We ran HSE06-D3(BJ)//r2SCAN+rVV10 on the etch step (*O)2SiF2 + HCl(g) → (*O)SiClF2 + *OH (HCl breaking the Si-O back bond; once the site has reacted with 1 HF) on amorphous SiO2 surface bearing 1.4 free OH groups per square nanometer (at the Si that starts bonded to F at 1.58, F at 1.58, O at 1.59 and O at 1.60 Å, whose 1.60 Å bond breaks, 1.45 nm² cell) (remark: r2SCAN+rVV10 missed its lab check on barriers; one patch of a glass that a learned potential made; one site of one small amorphous model; the surface is metastable, as it has a lower form) and found that its activation barrier (from the adsorbed state) is 1.19 eV, its transition-state energy (relative to the separated reactants) is 0.85 eV, its reverse barrier is 0.70 eV and its overall barrier (largest rise from any state to a later one) is 1.19 eV.

When an O atom (bonded to 1 In and 3 Zn; 3.03 Å from the defect) at an O vacancy holding one H (charge -1; as H on metal; the missing O was bonded to 3 In; nearest metals In at 1.6 Å, In at 1.9 Å, In at 2.1 Å, Zn at 3.0 Å and Zn at 3.3 Å) in reduced-density amorphous InGaZnO4 (ρ = 4.75 g cm⁻³) is calculated with r²SCAN (remark: not checked against measurements; a learned potential made the glass; it may ionize in a larger cell; metals trap two of the electrons, and in HSE06 such forms are almost never as stable as charge +1; without the cell's charged background, about 0.2 eV higher per unit of positive charge; with the core hole its sign may differ), the initial-state O 1s binding-energy shift (relative to its element's mean in the defect-free film) is -0.12 eV and the initial-state O 1s binding-energy shift (relative to the same atom without the defect) is -0.33 eV.